First-principles data

crystal & system & method & remark & quadrupole coupling C_Q of ¹⁷O [MHz] & field-gradient asymmetry η \\
\hline
a-InGaZnO4 (cooling rate 3 K/ps) & O atom (bonded to 2 In, 1 Ga and 1 Zn at 1.91 to 2.29 Å), pristine, quenched model 5 & r2SCAN & such values missed their lab check; a learned potential made the glass & -3.60 & 0.48 \\